Within r2SCAN+rVV10 on rev-vdW-DF2 geometries, an ordered monolayer of the silanetriol C12H28O3Si (O-H* + R-Si(OH)3 → O-Si(OH)2R* + H2O, R = dodecyl) on 4H-SiC(0001), with one OH on each top Si atom (2-molecule cell, 3.49 molecules/nm²) (remark: this kind of calculation missed its lab check; on the hexagonally stacked one of this polytype's two terraces; such changes were mostly too negative; the silanes aren't cross-linked) is found to have a change in work function on coating (the step in the vacuum level, with no band bending) of 1.02 eV.

A gain peak (mostly the O-H stretch of hydrogen-bonded OH bonded to two Hf) in the infrared difference spectrum (after less before, reacting groups only, field normal to the surface, 20 cm-1 line width) of the step O-H* + O-HfCl3* → (O)2HfCl2* + HCl (earlier: HfCl4 binds at O-H and loses Cl as HCl) on hydroxylated (1̄11) surface of monoclinic HfO₂ with 2.3 terminal OH/nm² and 2.3 bridging OH/nm² (cell covering 1.3 square nanometres) was studied in r2SCAN+rVV10 (remark: such values missed their lab check in r2SCAN+rVV10; the product may have lower forms), where its harmonic wavenumber equals 3127 cm-1.

the homogeneous gas reaction WF₆ + SiF₂ → W(SiF₃)F₅ (bond insertion) was studied in CCSD(T)//ωB97X-D3(BJ) (ωB97X-V for some structures) (remark: the same calculation in ωB97M-V missed its lab check on activation energies; its basis overbinds saddles with such heavy atoms, so the barrier is probably too low), where its activation enthalpy at 298 K (from separated reactants, singlet path) equals 57.6 kJ/mol.

Within harmonic transition-state theory on optB88-vdW//rev-vdW-DF2, H abstraction from CH₃OH* to give CH₂OH* and H* on Mo(110) bearing 1.7 PhEt per nm² (1.75 nm² cell, PhEt: ethylbenzene) (remark: the same calculation in rev-vdW-DF2 missed its lab check on clean surfaces' barriers; the search may have missed a lower arrangement of the layer) is found to have a log10 of the forward rate constant in s⁻¹ (200 °C) of 6.1, a log10 of the forward rate constant in s⁻¹ (300 °C) of 7.1, a log10 of the forward rate constant in s⁻¹ (400 °C) of 7.8 and a log10 of the backward rate constant in s⁻¹ (300 °C, per site at unit coverages) of 2.0.

the gas-phase dissociative ionization e⁻ + IrCp(CO)(py) → Ir(CO)(py) + Cp⁺ + 2 e⁻ (py: pyridine) was studied in B2GP-PLYP-D3(BJ)//ωB97X-D3(BJ) (remark: not checked against measurements), where its thermochemical threshold energy at 0 K equals 11.48 eV.

A Cl atom (in Cl3MoO; bonded to Mo, and to 2 Cu of the surface) of the adsorbed product of the step MoOCl4 → MoOCl3* + Cl* on bare Cu(111) (coverage 1.14 per nm²) was studied in r2SCAN+rVV10 (remark: may be in another magnetic state; the product may have lower forms), where its bond length Cl-Mo equals 2.50 Å, its shortest bond length Cl-Cu (to the surface) equals 2.41 Å, its longest bond length Cl-Cu (to the surface) equals 2.58 Å and its height above the adsorbate-free surface's top heavy atom equals 2.2 Å.

Within harmonic transition-state theory on rev-vdW-DF2, the bond scission of adsorbed CH₃C(CH)NCCH₃ that gives CH₃C(CH)N* and CH₃C* on the Si-terminated (111) surface of CoSi₂ (remark: this method missed its lab check on barriers) is found to have a log10 of the forward rate constant in s⁻¹ (200 °C) of 3.9, a log10 of the forward rate constant in s⁻¹ (300 °C) of 5.6, a log10 of the forward rate constant in s⁻¹ (400 °C) of 6.8 and a log10 of the backward rate constant in s⁻¹ (300 °C, per site at unit coverages) of 6.5.

the reaction Rh(EtCp)(chd)* → Rh(cyclo[C(CHCH3)CHCHCHCH])(chd)* + H* on Rh(111) precovered with 10.2 H per nm² (1.57 nm² cell, chd: 1,3-cyclohexadiene) was studied in harmonic transition-state theory on optB88-vdW//rev-vdW-DF2 (remark: the same calculation in rev-vdW-DF2 missed its lab check on clean surfaces' barriers; any barrier to entering the layer is left out; may be too fast, as any rise to the separated fragments isn't counted), where its log10 of the reaction probability per collision from the gas (300 °C, if the layer doesn't block it) equals 0.0.

Within PBE0-D3(BJ)//ωB97X-D3(BJ), the gas-phase electron-impact dissociative ionization e + RhF(NH₂) → Rh(NH₂)⁺ + F + 2e (remark: not checked against measurements; a ground state's spin is unsure) is found to have a thermochemical threshold energy at 0 K of 11.62 eV.

An In atom (with a share of the trapped electrons; neighbours O at 2.11, 2.20, 2.21 and 2.22 Å; nearest metal In at 3.11 Å; 1.69 Å from the defect) at an O vacancy (charge 0; the missing O was bonded to 3 In; nearest metals In at 1.7 Å, In at 2.0 Å, In at 2.6 Å, In at 3.8 Å and In at 3.8 Å) in In₂O₃ in the amorphous phase was studied in LAK on r2SCAN geometries (remark: such values missed their lab check, which had only other elements; a learned potential made the glass; it may ionize in a larger cell; the sign means little, as η is near 1), where its quadrupole coupling C_Q of ¹¹⁵In equals -142 MHz and its field-gradient asymmetry η equals 0.85.

The band of the bend of PH bonded to Ga, In and P (the higher in wavenumber of 2 such; one mode per cell) at the reacting site before the step PH3(g) + H* → PH2* + H2(g) (at a surface P atom; with one H on each dimer) on H-covered In0.5Ga0.5P(001)-2×2 (cell covering 1.3 square nanometres) was studied in r2SCAN+rVV10, where its harmonic wavenumber equals 753 cm-1 and its harmonic wavenumber with D in place of H equals 544 cm-1.

The etch step (*Si)3Si• + SF4(g) → (*Si)3SiF + SF3(g) (the dangling bond taking F from SF4) on hydrogen-terminated silicon (111) with one Si-H bond per top-layer atom (computational cell spanning 1.15 nm² in the surface plane) was studied in HSE06-D3(BJ)//r2SCAN+rVV10 with a CCSD(T) cluster correction (remark: not checked against measurements; its electronic state is in doubt), where its reaction energy (from the separated reactants to the adsorbed products, before desorption) equals -1.92 eV.

Within DFT (r2SCAN), an O atom (bonded to 2 In and 1 Zn; 2.55 Å from the defect) at an O vacancy (charge +2; the missing O was bonded to 1 In, 1 Ga and 1 Zn; nearest metals In at 2.2 Å, Ga at 2.5 Å, Zn at 2.7 Å, Zn at 3.0 Å and Ga at 3.8 Å) in In-Ga-Zn oxide (amorphous, 1:3:2 metal atomic ratio) (remark: such values missed their lab check; a learned potential made the glass; includes a lasting rearrangement of the glass) is found to have a quadrupole coupling C_Q of ¹⁷O of 6.03 MHz and a field-gradient asymmetry η of 0.18.

the gas-phase dissociation Ge(NMe2)2⁺ → Ge(NMe2)⁺ + NMe2 was studied in ωB97M-V//ωB97X-D3(BJ) (remark: not checked against measurements), where its dissociation energy at 0 K equals 1.92 eV.

A fluorine dopant on a nitrogen site in anosovite-type Ta₃N₅ (8f site, CN = 3 (Ta), mean bond length 2.01 Å, with elemental-phase reservoirs) was studied in rev-vdW-DF2 with HSE06 band edges (remark: not checked against measurements), where its formation energy with Fermi level in mid gap equals -3.57 eV and its most stable charge with Fermi level in mid gap equals 2 e.

Within HSE06 ΔSCF on r2SCAN geometries, a nitrogen-on-boron antisite defect in BN (F4̄3m, #216) (charge +2, atom: B with 4 N at 1.54 to 1.63 Å, 2.6 Å from the defect) (remark: such values missed their lab check, which had only other elements) is found to have a core-level B 1s binding-energy shift (relative to the perfect crystal) of 1.61 eV.